adsorbed HBr on alpha-quartz SiO2(0001), 9.7 geminal SiOH/nm², intact molecule, surface coverage 0.70 nm^-2 by rev-vdW-DF2//r2SCAN+rVV10 (remark: the same calculation in r2SCAN+rVV10 missed its lab check) -> adsorption energy (negative if bound) -0.21 eV